Calculations on germanium (space group Fd-3m) substitutionally doped with nitrogen to 3.4×10²⁰ atoms/cm³ (0.781 atomic percent) (neutral dopants on a regular lattice, r2SCAN cell of the dopant-free crystal, SOC off, L valley used for the CBM) with r2SCAN meta-GGA (remark: not checked against measurements; one dopant per cell can't show mixed charge states) yield a no. of free carriers per dopant (host conduction or valence band) of 0.00.